HSE06 run on ZnRa2F6 in Fm-3m finished: formation energy = -3.39 eV/atom
r²SCAN run on KGaSbH in P3m1 finished: formation energy = -0.43 eV/atom
r²SCAN run on Ti3LuH8 in Pm-3m finished: formation energy = -0.56 eV/atom
r²SCAN run on MnScB4 in Cmmm finished: formation energy = -0.70 eV/atom
r2SCAN+rVV10 run on simple cubic antimony, spin-unpolarized finished: formation energy = 0.05 eV/atom [experiment: Sb (amorphous, IV explosive): formation enthalpy = 2.54 kcal/mol (298 K)]
r²SCAN run on IrYP in I4_1md finished: formation energy = -1.34 eV/atom
r²SCAN run on PtBaNa2 in Cmcm finished: formation energy = -0.39 eV/atom
LDA run on AcTe3S in P4/nmm finished: formation energy = -1.05 eV/atom